According to DFT (PBEsol), Sc6In2O (Fm-3m) has a density of states within about 0.4 eV of the Fermi level of 1.015 states/eV per atom. According to r2SCAN+SOC, a neutral N vacancy (next to 6 Zr) in Zr3TaN4 (R-3m) (32-atom cell) has a density of states within about 0.4 eV of the Fermi level of 0.349 states/eV per atom. According to r2SCAN meta-GGA, MnPt14Pd (P4/mmm) has a density of states within about 0.4 eV of the Fermi level of 1.252 states/eV per atom, a spin polarisation near the Fermi level of 2.46 % and a largest spin moment on one atom of 4.169 μB. At the MS-PBEl level, a neutral Ti vacancy defect (site 2 of 2) in HfTi2VSi8 (P1) (simulation box of 36 atoms) shows a density of states within about 0.4 eV of the Fermi level of 0.311 states/eV per atom.